Simulation summary

| crystal | space group | case | method | remark | result |
|---|---|---|---|---|---|
| otherwise uncovered silicon (001) surface with 2×1 periodicity | - | reaction CH3* + H* → CH4(g) (recombinative desorption) at neighbouring atoms of two dimers in one row (Si-CH3 and Ge-H), surface cell area 2.36 nm² | RPBE//r²SCAN+rVV10 | not checked against measurements | reaction energy to the separated products 0.49 eV; ΔE(ads. products), pre-desorption reaction energy 0.57 eV; E_des of the gaseous product -0.08 eV |
| shorted parallel-plate capacitor made of (0001)-oriented WZ AlN and (111)-oriented, hafnium-terminated HfN electrodes | - | single-domain slab with 8 cation planes, rock-salt-structured HfN strained to match it, abrupt contacts, planes indexed in the direction of the polarization | r²SCAN+rVV10 | not checked against measurements | out-of-plane polar cation–anion displacement δz in cation plane 1 0.64 Å; out-of-plane polar cation–anion displacement δz in cation plane 2 0.61 Å; out-of-plane polar cation–anion displacement δz in cation plane 3 0.61 Å; out-of-plane polar cation–anion displacement δz in cation plane 4 0.61 Å; out-of-plane polar cation–anion displacement δz in cation plane 5 0.61 Å; out-of-plane polar cation–anion displacement δz in cation plane 6 0.61 Å |
| Si₄O₅N₂ with an amorphous structure | - | reaction Si-O + H2O → Si-OH + H-O of one molecule with one Si-O bond, lowest identified by screening such bonds | r²SCAN+rVV10 | barely checked against measurements; a learned potential made the glass; probably about 0.2 eV too low, to judge by coupled cluster on molecules | ΔE‡ (relative to the separated gas molecule and glass) -0.06 eV |
| protonolysis reaction BCl₃(g) + CH₃OH(g) → BCl₂OCH₃(g) + HCl(g) | - | - | PW6B95-D3(BJ)//ωB97X-D3(BJ) | the same calculation in ωB97M-V missed its lab check on activation energies | activation enthalpy at 298 K relative to the separated reactants on the singlet surface 23.7 kJ/mol |
| aluminum incorporated on nickel sites at the Σ9 symmetric tilt GB (plane (221), rotation axis [1-10]) in CsCl-type NiAl | - | number of solute atoms per unit GB area = 1.35 nm⁻² | RPBE | not checked against measurements; a lower structure may exist | segregation energy relative to the equivalent site in bulk NiAl (negative if bound), most stable site -1.12 eV |
| Cd-doped antipolar orthorhombic Pbca Hf₀.₅Zr₀.₅O₂ with 6.25% Cd on the cation sites and 3.12% charge-compensating O vacancies on the O sites | - | zero stress, one Hf₁₅Zr₁₅Cd₂O₆₂ special quasirandom structure (SQS) | r²SCAN+rVV10 | not checked against measurements | shortest lattice parameter of the pseudocubic cell 5.006 Å; intermediate axis length of the pseudocubic unit cell 5.100 Å; long-axis lattice parameter of the pseudocubic cell 5.251 Å |
| β-Ga₂O₃ | C2/m | Ca atom occupying a Ga lattice site (Ca_Ga), ground-state structure at each charge state q | DD-r²SCAN | not checked against measurements | defect relaxation volume for q = 0 13.3 Å³ |
| HfHNCl(ads) on HfN(100) with Hf/N termination | - | - | RPBE//rev-vdW-DF2 | the same calculation in rev-vdW-DF2 missed its lab check | formation energy relative to Hf(s), HCl(g), NH₃(g) and H₂(g) -2.69 eV |
| reaction AlH(N(CH3)3)* → Al(N(CH3)3)* + H* on Al-terminated γ-TiAl(110) | - | - | harmonic transition-state theory on r²SCAN+rVV10//rev-vdW-DF2 | the same calculation in rev-vdW-DF2 missed its lab check on barriers; the slab's lower magnetic state isn't used | log10(k1/s⁻¹), forward step, T = 200 °C 11.2; log10(k1/s⁻¹), forward step, T = 300 °C 11.6; log10(k1/s⁻¹), forward step, T = 400 °C 11.8; common logarithm of the rate constant of the back reaction in s⁻¹ per site, at 300 °C and unit coverages 8.0 |
| wurtzite GaN with Dy on 8.33% of the cation sites | - | stress-free, one quasi-random Ga44Dy4N48 cell, uniform polarization reversal through the layered hexagonal structure | DFT-PBEsol | the same calculation in r2SCAN+rVV10 missed its lab check; real films switch at far lower fields | intrinsic coercive field from max. dE/dP along the path, forward switching 34.7 MV/cm; intrinsic coercive field from the maximum slope of the switching path, backward 34.8 MV/cm |
| the reaction BH2F* → BH2* + F* on W(110) | - | - | harmonic transition-state theory on optB88-vdW//rev-vdW-DF2 | the same calculation in rev-vdW-DF2 missed its lab check on barriers | log10(k1/s⁻¹), forward step, T = 200 °C 7.6; log10(k1/s⁻¹), forward step, T = 300 °C 8.5; log10(k1/s⁻¹), forward step, T = 400 °C 9.1; common logarithm of the rate constant of the back reaction in s⁻¹ per site, at 300 °C and unit coverages 5.8; log10 of the reactive uptake coefficient per gas-surface collision at T = 300 °C 0.0 |
| RP-structured Ba₃Hf₂O₇ | - | pseudomorphic (001) layer, in-plane strain εxx = εyy = +2%, I4/mmm, indexed on the ideal RP cell with b ≥ a | r²SCAN+rVV10 | not checked against measurements; functionals give different space groups | a 4.244 Å; b-axis lattice constant 4.244 Å; unit cell parameter c 21.480 Å; formula unit volume Vfu 193.42 Å³; average M–X–M angle between connected octahedra 178.9 degrees |
| m-HfO₂ | - | Ir atom occupying a Hf lattice site (Ir_Hf), charge -1, atom: Hf with 7 O at 2.04 to 2.28 Å, 3.6 Å from the defect | HSE06 ΔSCF on r²SCAN geometries | such values missed their lab check, which had only other elements; the frozen core may make Hf's shifts 10 to 20% too large | Hf 4f binding energy shift with respect to the pristine bulk -0.44 eV |
| thermal ALD of Mo on Mo(110) from Mo(CO)6, then O2 | - | doses: 10 Pa for 2 s then 100 Pa for 10 s, with 5 s purges | a mean-field microkinetic model on r²SCAN+rVV10//rev-vdW-DF2 (worse than guessing on published processes) | this model missed its lab check; the model has no sink for the precursor's carbon, so any that stays limits growth; saturation is unsure, as dense layers rebuild the surface; unlimited, CVD-like growth from an endless supply of gas, with solid MoC favoured | net growth per cycle of molybdenum at a deposition temperature of 300 °C 2300 atoms/nm² |
| Ru | P6₃/mmc | substitutional P atom (P_Ru) | RPBE | not checked against measurements | ΔEf relative to the most stable P site 0.00 eV |
| SiC | P6₃mc | 4H polytype, [10-10] uniaxial tension, all other stress components zero | DFT-r2SCAN | - | tensile stress (true) at 15% extension 52.3 GPa; tensile stress (true) at 17.5% extension 53.5 GPa; tensile stress (true) at 18.8% extension 53.0 GPa; tensile stress (true) at 20% extension 50.8 GPa |
| amorphous SiO₂ with 4.1 OH/nm² | - | band of the bend of OH bonded to Si (mixed with the Si-O stretch of OH bonded to Si; the higher in wavenumber of 2 such; one mode per cell) at the reacting site before the step O-H* + O-HfCl3* → (O)2HfCl2* + HCl (earlier: HfCl4 binds at O-H and loses Cl as HCl), 1.5 nm² supercell | DFT-PBEsol | not checked against measurements; one small patch, and a learned potential made the glass | IR intensity per cell with the field normal to the surface 11 km/mol |
| the reactant complex of the gas-phase abstraction Ni(dmap)2 + H → Ni(CH3N(CH2)CH2CH(CH3)O)(dmap) + H2 | - | doublet; dmap: 1-dimethylamino-2-propoxide | PBE0-D3(BJ)//ωB97X-D3(BJ) | not checked against measurements | enthalpy relative to the separated reactants at 298 K -82.3 kJ/mol |
| the gas-phase dissociative electron attachment e⁻ + GaF(OH) → GaF + OH⁻ | - | - | PBE0-D3(BJ)//ωB97X-D3(BJ) | not checked against measurements | thermochemical onset at 0 K 0.31 eV |
| Si(110), with one H on each top Si atom | - | SnCl4 adsorbed, 1.25 nm² cell | HSE06-D3(BJ)//r²SCAN+rVV10 | not checked against measurements | E_ads of the molecule (negative = bound) -0.49 eV |
| Bi-substituted Si₃Ge (P-4m2, 12.5% of the Ge sublattice, dopant concentration 1.5×10²¹ cm⁻³) | - | ordered alloy, neutral dopants in a periodic supercell, undoped r2SCAN lattice parameters, without SOC | TASK on r²SCAN geometries | not checked against measurements | E(lowest split CBM level, doped) − E_CBM(undoped) -0.461 eV; lowest-sublevel spectral weight of the split conduction band minimum (CBM) 83 %; energy shift on doping of the second-lowest component of the split conduction band minimum 0.319 eV; CB-edge spectral weight in the 2nd-lowest split level 14 % |
| Os-Al compound OsAl | Pm-3m | N interstitial (Nᵢ), most favorable position, N surrounded by 2 Al and 4 Os atoms, with respect to N in gaseous N₂ | DFT-r2SCAN | not checked against measurements | solution energy without ZPE correction 1.03 eV; solution energy E_sol including zero-point energy 1.06 eV |
| Y-substituted InGaZnO₄ (R3m, 25% of the Zn sublattice, 3.1×10²¹ cm⁻³) | - | crystal with separate Ga and Zn layers, neutral dopants in a periodic supercell, undoped r2SCAN lattice parameters, without SOC | LAK on r²SCAN geometries | the same calculation in HSE06 missed its lab check | Burstein–Moss shift of the undoped host at the same electron concentration in the rigid-band approximation 1.960 eV; optical mass for the same number of electrons added to the frozen bands of the undoped host 0.646 m_e; ħω_p (unscreened, undoped host in the RBA, equal electron density) 2.56 eV |
| wurtzite AlN with 8.33% Ca and 8.33% Hf on the cation sublattice | - | zero stress, one Al₄₀Ca₄Hf₄N₄₈ special quasirandom structure (SQS) | DFT-PBEsol | the same calculation in r2SCAN+rVV10 missed its lab check | high-frequency relative permittivity ε∞ perpendicular to c 5.01; electronic dielectric constant along [0001] 5.29 |